Calculated properties

| formula | space group | case | method | result |
|---|---|---|---|---|
| GaAl5As6 | Pmm2 | -1% uniaxial strain along [010] | PBEsol | volume 22.8 Å³/atom |
| ordered In1.5Al0.5O3 | Cm, #8 | 4 GPa | PBE0@PBE | computed smallest direct gap 3.957 eV |